Calculated properties

| Crystal | Space group | System | Functional | Remark | Result |
|---|---|---|---|---|---|
| rocksalt MgO | - | hydrogen–gallium complex (H_i–Ga_Mg), charge 0, C3v symmetry, atom: the defect's H, with 1 Ga and 3 Mg as neighbours | r2SCAN | - | largest principal self-force constant with all other atoms frozen 19.7 eV/Å²; intermediate principal value of the onsite force-constant tensor Φii (all other atoms clamped) 4.56 eV/Å²; lowest eigenvalue of the single-atom Hessian (all other atoms frozen) 4.52 eV/Å²; harmonic zero-point energy difference (H minus D) 80 meV |
| I adsorbed on clean Rh(100), coverage 7.0 nm⁻² | - | A = 1.15 nm² per surface cell | r2SCAN+rVV10 | its electronic state is in doubt; r2SCAN+rVV10's magnetism here may be an artefact; this method missed its lab check on level shifts | electronic work function 3.83 eV; work function change relative to the unmodified surface -1.37 eV |
| TiSi2 | Fddd, no. 70 | iridium substitutional on titanium | r2SCAN | - | Bader charge on Ir -1.30 e; Ir magnetic moment 0 μB; closest Ir-Si contact 2.54 Å; closest Ir-Ti contact 3.20 Å |
| a single Ir adatom on Ni(111) under 1.5% of biaxial tension | - | - | transition-state theory on r2SCAN+rVV10 with RPBE's prefactor | not checked against measurements; only a scale, as the barrier is under 3 kT | Γ_hop per path in the easiest direction at 100 °C 1.7e+11 s⁻¹; Γ_hop per path in the easiest direction at 250 °C 3.4e+11 s⁻¹; Γ_hop per path in the easiest direction at 400 °C 5e+11 s⁻¹ |
| (100)-oriented Si0.5Ge0.5 with a 2×1 surface whose dimer atoms each carry one H | - | etch step H2O2(g) → H2O (near the surface, with no covalent bond to it) + O (on the site's neighbour Ge and a further Ge), with the surface's Ge-Ge parted (the first reaction of H2O2 near the Si-Ge back bond of (*Ge)(*GeH)(*Si)SiH), near the site: one Ge that starts bonded to Si at 2.40, Ge at 2.43, Ge at 2.45 and Ge at 2.45 Å, 1.22 nm² cell | transition-state theory on r2SCAN+rVV10 | this method missed its lab check on barriers; another bond may react more easily; one random arrangement of the alloy | log10 of the reaction rate per free site in s⁻¹ from the gas phase at 1 Torr and 25 °C -4.4; log10 of the reaction rate per free site in s⁻¹ from the gas phase at 1 Torr and 250 °C -1.2; log10 of the reaction rate per free site in s⁻¹ from the gas phase at 1 Torr and 600 °C 0.8; common logarithm of the rate coefficient in s⁻¹ for crossing the barrier from the adsorbed state at 25 °C 0.6; common logarithm of the rate coefficient in s⁻¹ for crossing the barrier from the adsorbed state at 250 °C 5.7; common logarithm of the rate coefficient in s⁻¹ for crossing the barrier from the adsorbed state at 600 °C 8.5 |
| ZnSe (space group F-43m) doped with 6.9×10²⁰ cm⁻³ I occupying 3.12% of the Se sublattice | - | periodically doped with neutral impurities, r2SCAN cell parameters from before doping, excluding SOC | TASK on r2SCAN geometries | not checked against measurements | shift of the valence band maximum on doping, referenced to the host atomic cores -0.053 eV; spectral weight retained by the valence band edge 98 %; VBM weight on I 1.4 %; dopant-induced CB edge shift (host-core reference) -0.065 eV; retained spectral weight at the conduction band minimum (CBM) 98 %; fraction of the conduction band edge state on iodine 0.8 % |
| hydroxylated (101) face of α-cristobalite SiO2 with 4.9 OH nm⁻² present as single silanols | - | band of the Si-O stretch of OH bonded to Si (mixed with the bend of OH bonded to Si; motion of the slab's own bonds; 8 modes per cell) at the reacting site before the step O-H* + HfCl4 → O-HfCl3* + HCl, A_cell = 1.6 nm² | rev-vdW-DF2 | such values missed their lab check in r2SCAN+rVV10 | intensity-weighted harmonic frequency ΣI_iω_i/ΣI_i 899 1/cm |
| wurtzite AlN | P63mc, no. 186 | vacancy–boron complex (V_Al–B_Al), charge -1, spin 1, about C1 symmetry, nucleus: Al with 4 N at 1.87 to 1.93 Å, 4.72 Å from the atom with the most spin | HSE06 | the isotropic part lacks core polarization | isotropic hyperfine parameter a for ²⁷Al -13.6 MHz; ²⁷Al anisotropic hyperfine constant b (A∥ = a + 2b) 0.49 MHz |
| pristine monoclinic HfO2(001) | - | F atom (bonded to C; F-C 1.32 Å; one of 2 alike) of intact adsorbed hexafluoroacetylacetone (enol), at a coverage of 0.95/nm² | PBEsol ΔSCF on r2SCAN+rVV10 geometries | its lab check passed, but had no case like this; the surface is metastable, as it has a lower form; at best metastable, as a reacted form is lower; a bond of the surface opens | F 1s binding energy (referenced to the vacuum level of the adsorbate-free surface, calibrated to one measured line) 694.21 eV |
| the reaction Ni(iPr-amd)2* → Ni(iPr-amd)* + iPr-amd* on Al/Ni-terminated NiAl(110) precovered with 12.2 Al per nm² | - | 1.64 nm² cell, iPr-amd: N,N'-diisopropylacetamidinate | harmonic transition-state theory on optB88-vdW//rev-vdW-DF2 | the same calculation in rev-vdW-DF2 missed its lab check on clean surfaces' barriers; the saddle has no imaginary mode on a rigid slab; the surface itself rearranges; may be too fast, as any rise to the separated fragments isn't counted | log10 of the probability of reaction per surface impingement from the gas at 300 °C 0.0 |
| Al2Pt | Fm-3m, no. 225 | interstitial iodine, I kicks out one Pt and occupies its site, I2 partial pressure of 1 bar, neglecting compound formation | PBEsol on rescaled r2SCAN geometries | not checked against measurements; the lowest interstitial has a host atom off its site, which may take a high barrier to reach; in the undisturbed crystal it would dissolve less, bind to vacancies much more strongly and perhaps move faster | log10 of the equilibrium concentration of dissolved I in atoms per host atom at 100 °C -28.3; log10 of the equilibrium concentration of dissolved I in atoms per host atom at 400 °C -17.5; log10 of the equilibrium concentration of dissolved I in atoms per host atom at 800 °C -12.5 |
| bare wurtzite ZnO(10-10) | - | ordered monolayer of the carboxylic acid C13H26O2 (R-COOH → RCOO* + H*, R = dodecyl, H* on a surface anion), 2.98 molecules per nm², 1 per cell | r2SCAN+rVV10 on rev-vdW-DF2 geometries | this kind of calculation missed its lab check; such changes were mostly too negative | coating-induced work function change Δφ from the vacuum level shift under flat-band conditions -0.74 eV |
| the aqueous cleavage of the Si-Si bond of SiF3-SiH2PH2 (a cluster model of phosphorus-doped silicon) by OH⁻ | - | 3 further explicit waters, etchant at 1 mol/L, associative path | DLPNO-CCSD(T)/CBS//B3LYP-D4 plus ωB97M-V/SMD solvation | this method missed its lab check; in ωB97M-V/SMD it lies below a neighboring minimum, so is no barrier from that side | Gibbs free energy of TS3 (2 H transfers) relative to the separated reactants at 25 °C -11.1 kJ/mol |
| an extra W atom in borosilicate glass with four B to 15 Si | - | charge 0, mean over cells | r2SCAN | the glass is a bond-switching model | QTAIM charge of W at the start of migration 1.42 e; total spin moment at the initial state (IS) of the hop 1 μB; dNN(W) in the initial state of migration 1.85 Å; distortion energy of the amorphous matrix in the initial state of migration 11.79 eV |
| reaction Zr(N(CH3)2)4(g) → Zr(s) + 4 CH3NCH2(g) + 2 H2(g) | - | - | optB88-vdW//rev-vdW-DF2 | this method missed its lab check, putting depositions too far uphill | electronic contribution to the reaction energy 6.68 eV; reaction free energy at 200 °C with each gas at 1 bar 2.67 eV; reaction free energy at 300 °C with each gas at 1 bar 1.97 eV; reaction free energy at 400 °C with each gas at 1 bar 1.27 eV |
| alpha-Al2O3 | R-3c, no. 167 | vacancy–gallium complex (V_O–Ga_Al), spin state with total moment 0 μB for defect charge 0 and 1 μB for defect charge -1 | DD-r2SCAN | such values missed their lab check | ΔE_rel at q = 0, initial geometry q = -1 1.76 eV; Huang–Rhys factor in charge state 0, starting from the geometry of charge state -1 41; ħω_eff, charge state q = 0, along the 0/-1 configuration coordinate 37 meV; ΔE_rel at q = -1, initial geometry q = 0 1.63 eV; Huang–Rhys factor in charge state -1, starting from the geometry of charge state 0 39; ħω_eff, charge state q = -1, along the 0/-1 configuration coordinate 35 meV |